Calculated properties

Task: estimate the r²SCAN result for an O atom (neighbours Ga at 1.83 Å (which has 4 O), Zn at 1.98 Å (4 O), In at 2.18 Å (3 O); 3.72 Å from the defect) at an O vacancy (charge 0; the missing O was bonded to 3 In; nearest metals In at 1.9 Å, In at 2.0 Å, In at 3.0 Å, Zn at 3.3 Å and In at 3.6 Å) in amorphous InGaZnO4 with a low mass density of 4.75 g cm⁻³ (remark: such values missed their lab check; a learned potential made the glass).
Answer: ¹⁷O C_Q 5.52 MHz and quadrupolar asymmetry parameter ηQ 0.40